Simulation summary

C12H18N2O3S [P-1, No. 2] by r2SCAN+rVV10 -> electron effective mass 4.30 electron masses